First-principles data

[WC] NaTlCdTe2 [C2/m], neutral Li interstitial, 30-atom cell, from the pure elements (remark: doubtful: it includes the strain energy of another functional's geometry): defect formation energy = -0.47 eV
[GGA-PBEsol] Na2SnBr4 [Cmmm], V_{Br}⁰ defect (5-fold site), 28-atom cell, from the pure elements: defect formation energy = 3.31 eV
[HSE06 hybrid DFT] Zr2S3 [R-3], neutral Zr vacancy (site 1 of 3), 40-atom cell, Zr-rich (remark: doubtful: it includes the strain energy of another functional's geometry): defect formation energy = 2.00 eV
[HSE06 hybrid DFT] RuCu3Al8 [Pm-3m], Al_{Cu}⁰ defect, 24-atom cell, from the pure elements (remark: doubtful: it includes the strain energy of another functional's geometry): defect formation energy = 0.83 eV
[BEEF-vdW] Ca3Pt7Al2 [C2/m], neutral Pt vacancy (7-fold site), 36-atom cell, from the pure elements (remark: doubtful: it includes the strain energy of another functional's geometry): defect formation energy = 2.04 eV
[r2SCAN+D3(BJ)] BaSeS [Cmcm], V_{Se}⁰ defect, 30-atom cell, from the pure elements: defect formation energy = 0.37 eV
[GGA-PBEsol] HfZr4C4 [I4/m], neutral C vacancy, 36-atom cell, from the pure elements: defect formation energy = 1.94 eV
[PET-OMat-S (machine-learned potential)] Y5Ga2Sn [Fmmm], V_{Sn}⁰ defect, 32-atom cell, from the pure elements: defect formation energy = 3.36 eV
[GGA-PBEsol] LaMn12 [I4/mmm], V_{Mn}⁰ defect (12-fold site), 26-atom cell, Mn-rich (remark: doubtful): defect formation energy = 1.60 eV
[GGA-PBEsol] Nb6Mo5Al [C2/m], V_{Mo}⁰ defect (site 2 of 3), 24-atom cell, from the pure elements: defect formation energy = 3.02 eV
[SevenNet-0 (machine-learned potential)] Sn5STe4 [C2/m], neutral O interstitial, 30-atom cell, from the pure elements: defect formation energy = -1.43 eV
[r2SCAN meta-GGA] PbZrO3 [Imma], neutral O vacancy (site 1 of 2), 30-atom cell, from the pure elements (remark: doubtful: the cells may differ in a second way, such as a distortion that only some of them made, so their differences needn't come from the stated change): defect formation energy = 5.34 eV